When Pd7ZnSb2As2 (I4/mmm) is calculated with SevenNet-0 (machine-learned potential), the energy of formation is -0.37 eV/atom. We ran HSE06 hybrid DFT on a neutral Fe vacancy in NbFeB4 (P6/mmm) (24-atom cell) and found that its density of states within about 0.4 eV of the Fermi level is 0.210 states/eV per atom. When SrCuGe3 (Fmm2) is calculated with BEEF-vdW, the density of states within about 0.4 eV of the Fermi level is 0.275 states/eV per atom. When hafnium nickel silicide (HfNi6Si4) (No. 187) is calculated with HSE06 hybrid DFT (remark: doubtful: the average over energy may be far from the value at the Fermi level itself, and can even change the other way), the density of states within about 0.4 eV of the Fermi level is 0.346 states/eV per atom. We ran HSE06 hybrid DFT on the ordered In0.75Al0.25As(11-20) surface (No. 156) (8.4 Å thick) and found that its mean distance to the nearest neighbour is 2.548 Å, its distance between the film's outermost nuclei is 7.014 Å and its shortest distance between two atoms is 2.412 Å. We ran r2SCAN meta-GGA on the HgCd2S2Se(100) surface (No. 36) (6.3 Å thick) and found that its ionization energy is 5.98 eV. We ran N12 on a neutral Mg-on-S antisite (MgS) in MgNaSO4F (No. 15) (calculated in a cell of 32 atoms) and found that its net spin moment of the cell is 1.999 μB, its largest spin moment on one atom is 0.624 μB and its median energy of the optical transitions is 9.531 eV. We ran HISS on a (110) slab of Mo-Rh-Ni compound Mo2RhNi (No. 47) (8.8 Å thick) and found that its calculated band gap is 0.00 eV. We ran r2SCAN meta-GGA on Ge-site Zn (ZnGe) in zirconium palladium aluminum germanide (Zr3PdAl3Ge2) (No. 157) (substitution level 1/6) and found that its lattice constant a is 6.745 Å, its lattice constant c is 3.978 Å, its mean distance from the doped site to its 9 nearest neighbours is 2.745 Å and its change in volume per atom is -0.378 %. When the alpha-gallium sesquioxide(11-20) surface (5.0 Å thick) is calculated with MACE-MPA-0 (machine-learned potential), the surface energy is 1.25 J/m2. When W substituting for Ti in TiCuAl6 (P4/mmm) (1 in 4) is calculated with r2SCAN meta-GGA, the density of states within about 0.4 eV of the Fermi level is 0.491 states/eV per atom. When Sb substituting for Te (site 1 of 3) in Zn7S4Te3 (R3m) (1 in 9) is calculated with HSE06 hybrid DFT, the calculated widest gap near the Fermi level is 0.665 eV and the calculated gap between filled and empty levels is 0.000 eV. When the (11-20) surface of SrIrCoO6 (P312) (10.1 Å film) is calculated with GGA-PBEsol, the net moment is 0.06 μB/atom. We ran HSE06 hybrid DFT on a (100) slab of Y-Au-Ga compound YAu3Ga2 (No. 12) (15.2 Å thick) (remark: doubtful) and found that its density of states within about 0.2 eV of the Fermi level is 0.300 states/eV per atom. We ran r2SCAN+SOC on a neutral Ru-on-Mo antisite in Nb2MoRu (P4/mmm) (32-atom cell) and found that its density of states within about 0.4 eV of the Fermi level is 0.565 states/eV per atom. When the (100) surface of Ta2NbW5 (I4/mmm) (11.3 Å film) is calculated with rev-vdW-DF2 (remark: doubtful), the density of states within about 0.2 eV of the Fermi level is 0.658 states/eV per atom. We ran GGA-PBEsol on ordered Ge2.5Si1.5C (No. 44) and found that its volume is 16.9 Å³/atom. When Sb-site Nb (NbSb) (site 2 of 2) in hexagonal GST147 (substitution level 1/16) is calculated with r2SCAN+rVV10, the lattice constant a is 4.265 Å, the lattice constant c is 23.99 Å, the mean distance from the doped site to its 6 nearest neighbours is 2.881 Å and the change in volume per atom is -0.758 %. When a two-dimensional crystal of hafnium platinum selenide (Hf3PtSe8) (No. 12) (2-layer-thick film) is calculated with r2SCAN+D3(BJ)-ATM, the cleavage energy is 0.28 J/m2. When Cl substituting for Te (site 1 of 2) in Sc6As2Te3Se (P-1) (1 in 9) is calculated with PET-OMAD-S (machine-learned potential), the substitution energy is -0.08 eV. When a (11-20) thin film of Co-Cu-Al compound CoCu2Al (≈8 Å thick, Al → Ti substitution at the outermost Al sites) is calculated with r2SCAN meta-GGA (remark: doubtful), the density of states within about 0.2 eV of the Fermi level is 0.474 states/eV per atom, the spin polarisation near the Fermi level is -26.98 % and the largest spin moment on one atom is 1.506 μB. We ran MS0 on a (11-20) slab of barium cobalt fluoride (BaCoF6) (No. 166) (10.9 Å thick) and found that its electron affinity is 7.96 eV. When a (110) slab of Ti-Ru-Ni-Al compound Ti2Ru3Ni2Al3 (No. 12) (8.0 Å thick) is calculated with r2SCAN meta-GGA, the density of states within about 0.2 eV of the Fermi level is 0.504 states/eV per atom. When Pt-site Mn (MnPt) (site 1 of 2) in Ba-Pt-Pd-Au compound Ba6Pt2PdAu (No. 146) (substitution level 1/6) is calculated with optPBE-vdW (remark: doubtful: it includes the strain energy of another functional's geometry), the substitution energy is 3.60 eV.